At the r²SCAN+rVV10 on rev-vdW-DF2 geometries level, an ordered monolayer of the phosphonic acid C2H7O3P (R-PO(OH)2 → RPO3H* + H*, R = ethyl, H* on a surface anion) on unmodified AlN (10-10) surface (3.24 molecules/nm², 1 per cell) (remark: this kind of calculation missed its lab check; such changes were mostly too negative; protons moved, so the layer isn't quite the equation's product) shows a surface-dipole contribution to the work function change on coating (vacuum-level step, no band bending) of 0.80 eV.

At the DFT-HSE06 level, substitutional P on the Si site paired with substitutional Mg on the Si site in β-silicon nitride (P63/m) (charge +1, spin 1, about C1 symmetry, nucleus: N with 2 Si at 1.72 to 1.74 Å and 1 Mg at 1.98 Å, 3.17 Å from the atom with the most spin) shows a smallest-magnitude principal value of the ¹⁴N hyperfine tensor of -6.38 MHz, a ¹⁴N A-tensor eigenvalue of intermediate magnitude of -6.78 MHz, a ¹⁴N HFC tensor principal value of greatest magnitude of 43.7 MHz and a core spin-polarisation contribution to the ¹⁴N Fermi contact term of -16.6 MHz.

According to r²SCAN-D4/SMD//B3LYP-D4, the aqueous-phase hydrolysis of the Si-O linkage by H3O⁺ in the Si(OH)F2-OSiH3 cluster representing SiO2 (associative pathway, 2 additional explicit waters, etchant concentration 1 mol/L) (remark: this method missed its lab check; the change with temperature is unreliable; probably too high, as the hydronium must stay beside the bond) has a lg(k/s⁻¹) per bond from Eyring theory at 80 °C and c(etchant) = 1 mol/L of 0.9 and a lg(k/s⁻¹) per bond from Eyring theory at 160 °C and c(etchant) = 1 mol/L of 1.4.

At the HISS level, an O dangling bond (backed by two Al) with F in place of the O near the interface of amorphous Al2O3 on monolayer WSe2 (depth in a-Al2O3 = 1.3 Å, relative to interface 1) (remark: one site in one model; shallow levels aren't counted) shows a stable charge state q for all Fermi levels in the gap of the WSe2 monolayer of 0.00 e.

At the DD-r²SCAN level, P on C's site next to a vacancy of C in 4H-SiC (P63mc) (on the hexagonal site of C and the quasi-cubic site of C, net spin 1 μB at charge +2 and 0 μB at charge +1, in a metastable form at charge +2) (remark: such values missed their lab check) shows a photoluminescence linewidth at 0 K for recombination of a conduction-band electron with the defect in charge state +2 of 0.40 eV and a full width at half maximum of the emission band at 0 K for hole capture at charge +1 of 0.41 eV.

According to DD-PBE0 on HSE06 geometries, substitutional P on the N site paired with substitutional Li on the Ga site in wurtzite gallium nitride (charge +1, spin 1/2, about C1 symmetry, nucleus: Ga with 3 N at 1.92 to 1.95 Å and 1 P at 2.33 Å, 2.33 Å from the atom with the most spin, mean of 2 alike) (remark: this charge is never the stable one; the isotropic part lacks core polarization) has an A_iso(⁶⁹Ga) of 9.13 MHz and a dipolar hyperfine coupling T(⁶⁹Ga) (A∥ = A_iso + 2T) of 11.5 MHz.

According to RPBE ΔSCF on r²SCAN+rVV10 geometries, a C atom (in C2H5N; bonded to 2 H and N, and to 2 Ta of the surface) of reacted SiMe2(NMe2)2 (split into C4H12NSi (on Ta), C2H5N (on Ta) and H (on Ta)) on clean Ta(110) surface (adsorbed at an areal density of 0.81/nm²) (remark: not checked against measurements; other products may be lower) has an E_B(C 1s) + Φ(adsorbate-free surface) − E_B(C 1s, C bonded to 3 H and N in SiMe2(NMe2)2 gas) of -1.45 eV.

According to r²SCAN on r²SCAN+rVV10 geometries, a freestanding (001)-oriented monoclinic Hf0.5Zr0.5O2 (P21/c) thin film with a thickness of 6 cation layers (2×1 cell with Hf and Zr in alternating planes, unpassivated surfaces, 2 Gd replacing Hf and 1 O vacancy per 53-Å² cell, dopants centrally placed) (remark: not checked against measurements) has an E_sol vs. Gd2O3 (bixbyite, consumed) and HfO2 (monoclinic, released) of 0.513 eV per Gd.

At the HSE06 on r²SCAN geometries level, a Zn atom (bonded to 4 O; 2.91 Å from the defect) at an O vacancy (charge +2; the missing O was bonded to 1 In and 3 Zn; nearest metals Zn at 2.1 Å, Zn at 2.3 Å, In at 2.6 Å, Zn at 2.9 Å and Zn at 2.9 Å) in amorphous indium zinc oxide with an atomic In:Zn ratio of 1:2 (remark: such values missed their lab check; a learned potential made the glass) shows a ⁶⁷Zn quadrupole coupling constant (C_Q) of 36.1 MHz.

According to RPBE//rev-vdW-DF2, the reaction Si2Cl6* → SiCl2SiCl3* + Cl* on Si-terminated TaSi2(10-12) precovered with 6.5 CH3 per nm² (1.53 nm² cell) (remark: the surface itself rearranges; the barrier may be too low, as DFT didn't follow the whole path; the reactant is unbound in this method, so this means little) has an activation energy (E_a) relative to the adsorbed reactant state of 1.05 eV.

According to DFT-HSE06, the Al vacancy paired with substitutional Hf on the Al site in theta-alumina (charge +1, spin 3/2, on the Al site with 4 O at a mean 1.77 Å and the Al site with 4 O at a mean 1.77 Å, about Cs symmetry, nucleus: Al with 6 O at 1.81 to 2.01 Å, 3.51 Å from the atom with the most spin) (remark: the ground state is unsure; the isotropic part lacks core polarization) has an isotropic component of the aluminum-27 hyperfine interaction of -7.42 MHz and a ²⁷Al anisotropic hyperfine constant b (A∥ = a + 2b) of 0.49 MHz.

At the RPBE level, a Ga dangling bond (backed by two As and one O) near the interface of Al2O3 on Ga-terminated GaAs(001) (0.8 Å into the GaAs from interface 1, the upper cation-terminated (001) face of GaAs against Al2O3, total charge 0, reaction: among the atoms of Ga-H + H′2, a step that breaks Al-H and H-H and forms Ga-H and H-H) (remark: one path at one site in one model; the start was held apart, and is no minimum; not checked against measurements) shows a reaction energy of -0.96 eV.

At the rev-vdW-DF2 with HSE06 band edges level, substitutional Bi on the Ga site in ordered Ga0.875Al0.125As (F-43m) (ordered-alloy cell, site 4a, As coordination number 4, mean distance to these As atoms 2.46 Å, with elemental reference states as the atomic chemical potentials) (remark: not checked against measurements) shows a formation energy (E_F = E_g/2) of 2.41 eV and an equilibrium charge state for a mid-gap Fermi level of 1 e.

According to DFT-r2SCAN, an O atom (bonded to 2 In and 1 Ga; 3.36 Å from the defect) at an O vacancy (charge +2; the missing O was bonded to 3 In and 1 Ga; nearest metals In at 2.3 Å, Ga at 2.4 Å, In at 2.6 Å, In at 2.8 Å and In at 3.8 Å) in amorphous indium gallium oxide with an atomic In:Ga ratio of 1:1 (remark: not checked against measurements; a learned potential made the glass; without the cell's charged background, about 0.2 eV higher per unit of positive charge; with the core hole its sign may differ) has an O 1s BE shift (initial state only) vs. mean O BE of the defect-free film of -0.30 eV and an initial-state contribution to the O 1s binding energy shift, referenced to the same atom with no defect present of -0.13 eV.

At the TASK level, interstitial oxygen near the interface between amorphous La2O3 and the underlying amorphous SiO2 (defect bonded to 2 La and 1 Si at q = +2 and to 2 La and 1 Si at q = -2, located in amorphous La2O3 4.4 Å from interface 1) (remark: one site in one model; includes a wider rearrangement of the stack; the defect moves or rebonds away from this site; its depth differs with its charge; the same calculation in HSE06 missed its lab check) shows an effective electron correlation energy, U_eff, of the defect in charge state -1 of -0.98 eV.

According to DD-PBE0 on HSE06 geometries, substitutional Mg on the Zr site paired with substitutional Cl on the O site in monoclinic zirconia (charge -2, spin 1/2, on the O site with 3 Zr at a mean 2.09 Å, about C1 symmetry, nucleus: Zr with 7 O at 2.03 to 2.28 Å, 3.98 Å from the atom with the most spin) (remark: hardly checked against measurements for such a metal; much of the isotropic part may be the PAW potential's error; the isotropic part is numerically unsure by about 3 MHz; the orbital term is left out, and may be large; the isotropic part lacks core polarization) has a ⁹¹Zr isotropic hyperfine coupling constant of 5.51 MHz.

At the ωB97M-V/SMD//B3LYP-D4 level, the NH3-promoted aqueous hydrolysis of the Si-Si bond of SiH(SiH3)F-SiH3 (Si cluster model) (associative pathway, 3 additional explicit waters, etchant concentration 1 mol/L) (remark: this method missed its lab check) shows a ΔE_el(separated reactants → reactant complex) of -40.2 kJ mol⁻¹, an electronic energy of the first transition state (Si–O bond formation with hydrogen transfer) with respect to the isolated reactants of -28.0 kJ mol⁻¹, an electronic energy of the intermediate (IM, adduct) relative to the separated-reactant asymptote of -48.8 kJ mol⁻¹, an electronic energy of transition state 2 with respect to the isolated reactants, Si-Si cleavage and H transfer of -10.3 kJ mol⁻¹ and an electronic energy of the post-reactive complex measured from the reactants at infinite separation of -138.7 kJ mol⁻¹.

At the r²SCAN-D4/SMD//B3LYP-D4 level, the aqueous cleavage of the Ge-Ge bond of GeH-Ge at a corner of a ten-atom cage cut from germanium and capped with H, as on a (111) face (a cluster model of germanium) by F⁻ (3 further explicit waters, etchant at 1 mol/L, an alternative to the lowest path found, direct path with no adduct) (remark: this method missed its lab check; rough, as a constrained structure stands in for a saddle; ωB97M-V's barriers for Ge and SiGe are far above those from measured etch rates) shows an overall free-energy barrier ΔG‡ (25 °C, largest climb from the reactants or any earlier minimum) of 152.4 kJ mol⁻¹.

According to DFT-HSE06, As_Ge at a Ge dangling-bond site backed by three Ge atoms near the Ge(001)/GeO2 interface (1.4 Å from interface 2 on the Ge side) (remark: one site in one model; not checked against measurements) has a passivation reaction energy (negative if exothermic) exchanging atoms with grey As and Ge (Fermi level at mid-gap of Ge) of -0.64 eV.

According to DD-RSH-CAM, Co on La's site in hexagonal La2O3 (P-3m1) has a shortest Co–O bond length, q = -4 of 2.05 angstrom and a magnitude of the Co displacement from its lattice site for defect charge -4 of 1.07 angstrom.

According to harmonic transition-state theory on optB88-vdW//rev-vdW-DF2, MoOCl3* → MoCl3* + O* on the Si-terminated Mo5Si3(110) surface (remark: the same calculation in rev-vdW-DF2 missed its lab check on barriers; a bond is so stretched that an adsorbate may be little more than its pieces; the barrier may be far too high, as the path may not begin at the reactant's lowest pose) has a log10 of the forward rate constant in s⁻¹ at 200 °C of 5.4, a log10 of the forward rate constant in s⁻¹ at 300 °C of 6.7 and a log10 of the forward rate constant in s⁻¹ at 400 °C of 7.6.

According to HSE06 on r²SCAN geometries, carbon on the antimony sublattice at the Ga-core 90° Shockley partial dislocation in GaSb (gallium antimonide) (F-43m) (Burgers vector 1/6⟨112⟩, line along ⟨110⟩, glide plane (111), core structure: glide set, with the double-period reconstruction, one defect per 17.3 Å of line) (remark: the same calculation in r2SCAN missed its lab check in Si; includes the potential of a charged line, which depends on the cell; an electronic state is unsure) has a defect–dislocation interaction energy at defect charge q = -1, with attraction counted as positive of 0.21 eV.

At the HSE06 on r²SCAN geometries level, an O atom (bonded to 1 Ga and 3 Zn; 3.54 Å from the defect) at interstitial H (charge -1; as a hydroxyl; nearest metals Zn at 2.4 Å, In at 2.5 Å, Zn at 2.6 Å, Zn at 3.0 Å and In at 3.0 Å) in amorphous In-Ga-Zn oxide (In:Ga:Zn = 2:1:2) (remark: such values missed their lab check; a learned potential made the glass; it may ionize in a larger cell; metals trap two of the electrons, and in HSE06 such forms are almost never as stable as charge +1; includes a lasting rearrangement of the glass; the sign means little, as η is near 1) shows a ¹⁷O C_Q of 3.33 MHz.

According to r²SCAN+rVV10 on rescaled rev-vdW-DF2 geometries, atomic C on the N-terminated ε-TaN(10-11) surface (lowest-energy site at a coverage of 1.2 C/nm²) (remark: the same calculation in rev-vdW-DF2 missed its lab check on pure metals) has a formation energy of adsorbed carbon from CH4(g) with 2 H2(g) as byproduct (negative means exothermic) of 1.90 eV.

At the LAK on r²SCAN geometries level, an O atom (bonded to 1 In, 1 Ga and 2 Zn; 3.68 Å from the defect) at an O vacancy holding one H (charge -1; as H on metal; the missing O was bonded to 1 In, 1 Ga and 2 Zn; nearest metals Zn at 1.3 Å, Ga at 1.9 Å, Zn at 1.9 Å, In at 2.6 Å and Ga at 3.2 Å) in amorphous InGaZnO4 (cooled at 3 K/ps) (remark: such values missed their lab check; a learned potential made the glass; it may ionize in a larger cell; metals trap two of the electrons, and in HSE06 such forms are almost never as stable as charge +1) shows a ¹⁷O C_Q of -3.68 MHz.

According to DFT-r2SCAN, He bound to the C vacancy in WC (tungsten carbide) (P-6m2) (He coordination: 4 W + 1 C) (remark: rough, from a coarse k-mesh) has a trace of the relaxation volume tensor of 2.4 Å³.

At the binary-encounter-Bethe (BEB) theory on G0W0 levels//ωB97X-D3(BJ) level, gaseous RuH(CO) (name: carbonylhydridoruthenium) (remark: not checked against measurements) shows a total EI cross section (8 eV) of 0.00647 Å², a total EI cross section (10 eV) of 0.607 Å², a total EI cross section (12 eV) of 1.54 Å², a total EI cross section (15 eV) of 2.96 Å², a total EI cross section (20 eV) of 5.29 Å² and a total EI cross section (30 eV) of 8.23 Å².

According to binary-encounter-Bethe (BEB) theory on G0W0 levels//ωB97X-D3(BJ), gaseous PBr3 (name: phosphorus tribromide) (remark: this method missed its lab check) has a peak electron-impact TICS of 16.3 Å².

At the r²SCAN+rVV10 level, the reaction PHC(CH3)3* → PH2* + CH2C(CH3)2(g) (β-hydride elimination; the group's β H atom goes to the P atom that bore the alkyl) at the two atoms of one dimer (Ge-PHC(CH3)3 and Ge-H) on otherwise H-covered Ge(001)-2×1 (2.56 nm² cell) (remark: not checked against measurements; a lower path may exist; its electronic state is in doubt) shows an activation barrier of 2.57 eV and a reverse barrier height with respect to the products in their adsorbed state of 1.52 eV.

According to harmonic transition-state theory on rev-vdW-DF2, Rh(hfac)(CO)2* → Rh(hfac)(CO)* + CO* on Rh(211) at 5.6 Al per nm² precoverage (1.78 nm² cell, hfac: hexafluoroacetylacetonate) (remark: this method missed its lab check on clean surfaces' barriers; it may split as it lands; may be too fast, as any rise to the separated fragments isn't counted) has a log10 of the forward rate constant in s⁻¹ at 200 °C of 10.2, a log10 of the forward rate constant in s⁻¹ at 300 °C of 10.7 and a log10 of the forward rate constant in s⁻¹ at 400 °C of 11.0.

At the DFT-HSE06 level, substitutional Zr on the Hf site paired with substitutional Nb on the Hf site in monoclinic hafnium oxide (charge 0, spin 1/2, about C1 symmetry, nucleus: Zr with 7 O at 2.04 to 2.27 Å, part of the defect, 3.92 Å from the atom with the most spin) (remark: hardly checked against measurements for such a metal; the isotropic part lacks core polarization) shows an anisotropic component (A∥ − A_iso)/2 of the ⁹¹Zr hyperfine tensor of -0.53 MHz.

At the r²SCAN+rVV10 level, the reaction Si-H + HBr → Si-Br + H2 of one molecule with one Si-H bond in silicon-rich hydrogenated amorphous silicon nitride (SiN:H) with 13% H (modelled as Si52N56H16) (at one 1.48 Å bond picked for a low transition state, with the attacked Si bonded to 1 H and 3 N, and the leaving H to 1 Si) (remark: barely checked against measurements; the glass is a bond-switching model; probably about 0.2 eV too low, to judge by coupled cluster on molecules) shows a transition state energy E_TS (referenced to the free gas and pristine glass) of 0.62 eV and an activation energy E_a from the lowest-energy pre-reaction state at the bond of 1.04 eV.